{"compound": "Hf2Nb2C3", "space_group": "C2/m", "system": "neutral C vacancy, C-rich", "method": "r²SCAN", "defect formation energy [eV]": 2.17}
{"compound": "Hf3SnO8", "space_group": "P2, No. 3", "system": "neutral hafnium monovacancy, at the Hf-rich extreme", "method": "r²SCAN", "defect formation energy [eV]": 16.77}
{"compound": "ordered Mg0.5Zn0.5O", "space_group": "P3m1, No. 156", "system": "neutral oxygen monovacancy, at the O-rich extreme", "method": "HSE", "defect formation energy [eV]": 4.50}
{"compound": "double perovskite Sr2NiWO6", "space_group": "I4/m, No. 87", "system": "neutral tungsten monovacancy, at the W-rich extreme", "method": "r2SCAN+U", "defect formation energy [eV]": 13.99}
{"compound": "Gd2V2O7", "space_group": "P-1, No. 2", "system": "neutral vanadium monovacancy, at the V-rich extreme", "method": "r2SCAN+U", "defect formation energy [eV]": 3.99}
{"compound": "triclinic Ag2Mo2O7", "system": "neutral oxygen monovacancy, at the O-rich extreme", "method": "r²SCAN", "defect formation energy [eV]": 3.51}
{"compound": "Li2HfN2", "space_group": "P-3m1", "system": "neutral N vacancy, N-rich", "method": "r²SCAN", "defect formation energy [eV]": 4.79}
{"compound": "ScInTe2", "space_group": "R-3m, No. 166", "system": "neutral indium monovacancy, at the In-rich extreme", "method": "r2SCAN+rVV10", "defect formation energy [eV]": -0.22}
{"compound": "SmPd3S4", "space_group": "Pm-3n, No. 223", "system": "neutral sulfur monovacancy, at the S-rich extreme", "method": "r²SCAN", "defect formation energy [eV]": 2.41}
{"compound": "LuBiTe3", "space_group": "R-3m, No. 166", "system": "neutral tellurium monovacancy, at the Te-rich extreme", "method": "r2SCAN+rVV10", "defect formation energy [eV]": 1.90}
{"compound": "Th2AsON", "space_group": "P3m1", "system": "neutral N vacancy, N-rich", "method": "r²SCAN", "defect formation energy [eV]": 3.76}
{"compound": "La8MgAl7O24", "space_group": "Pm-3m, No. 221", "system": "neutral oxygen monovacancy, at the O-rich extreme", "method": "r²SCAN", "defect formation energy [eV]": 0.28}
{"compound": "UHf4N6", "space_group": "Cmcm", "system": "neutral N vacancy, N-rich", "method": "r²SCAN", "defect formation energy [eV]": 3.71}
{"compound": "Tm3HfN4", "space_group": "Cmmm", "system": "neutral N vacancy, N-rich", "method": "r²SCAN", "defect formation energy [eV]": 4.67}
{"compound": "BaPr2PdO5", "space_group": "P4/mbm, No. 127", "system": "neutral oxygen monovacancy, at the O-rich extreme", "method": "r²SCAN", "defect formation energy [eV]": 4.08}
{"compound": "ordered Mg0.25Cd0.75S", "space_group": "P-43m, No. 215", "system": "neutral cadmium monovacancy, at the Cd-rich extreme", "method": "r2SCAN+rVV10", "defect formation energy [eV]": 4.58}
{"compound": "MgSb2Se4", "space_group": "C2/m, No. 12", "system": "neutral antimony monovacancy, at the Sb-rich extreme", "method": "r2SCAN+rVV10", "defect formation energy [eV]": 2.22}
{"compound": "IrSbS", "space_group": "Pca21, No. 29", "system": "neutral sulfur monovacancy, at the S-rich extreme", "method": "r²SCAN", "defect formation energy [eV]": 3.70}
{"compound": "AgCuZnSiTe4", "space_group": "I-4, No. 82", "system": "neutral copper monovacancy, at the Cu-rich extreme", "method": "r²SCAN", "defect formation energy [eV]": 0.07}
{"compound": "Ba2LaRuO6", "space_group": "C2/m, No. 12", "system": "neutral oxygen monovacancy, at the O-rich extreme", "method": "r²SCAN", "defect formation energy [eV]": 4.00}
{"compound": "Ag2MgGeO4", "space_group": "Pc", "system": "neutral O vacancy, O-rich", "method": "HSE", "defect formation energy [eV]": 3.12}
{"compound": "Ti4MnRu3", "space_group": "P4/mmm, No. 123", "system": "neutral manganese monovacancy, at the Mn-rich extreme", "method": "r²SCAN", "defect formation energy [eV]": 1.83}
{"compound": "MnCoAl5", "space_group": "P4/mmm, No. 123", "system": "neutral manganese monovacancy, at the Mn-rich extreme", "method": "r²SCAN", "defect formation energy [eV]": 0.88}
{"compound": "Cu3MgFe2O8", "space_group": "R-3m, No. 166", "system": "neutral oxygen monovacancy, at the O-rich extreme", "method": "r2SCAN+U", "defect formation energy [eV]": 1.83}
{"compound": "Ti5Ga2C3", "space_group": "R-3m, No. 166", "system": "neutral gallium monovacancy, at the Ga-rich extreme", "method": "r²SCAN", "defect formation energy [eV]": 2.74}
{"compound": "YNi2In", "space_group": "Pmma, No. 51", "system": "neutral nickel monovacancy, at the Ni-rich extreme", "method": "r²SCAN", "defect formation energy [eV]": 0.79}
{"compound": "NaLuTi2O6", "space_group": "Pmn21", "system": "neutral O vacancy, O-rich", "method": "r²SCAN", "defect formation energy [eV]": 5.54}
{"compound": "Ca3Ga2Ge4O14", "space_group": "C2, No. 5", "system": "neutral oxygen monovacancy, at the O-rich extreme", "method": "r²SCAN", "defect formation energy [eV]": 3.21}
{"compound": "SrBe3O4", "space_group": "P-62c, No. 190", "system": "neutral oxygen monovacancy, at the O-rich extreme", "method": "r²SCAN", "defect formation energy [eV]": 7.23}
{"compound": "MgIn2Se4", "space_group": "R-3m, No. 166", "system": "neutral selenium monovacancy, at the Se-rich extreme", "method": "r2SCAN+rVV10", "defect formation energy [eV]": 1.60}
{"compound": "Ca2PdAl3", "space_group": "Cm, No. 8", "system": "neutral palladium monovacancy, at the Pd-rich extreme", "method": "r²SCAN", "defect formation energy [eV]": 2.55}
{"compound": "IrCuBe2", "space_group": "Fm-3m", "system": "neutral Cu vacancy, Cu-rich", "method": "r²SCAN", "defect formation energy [eV]": 1.15}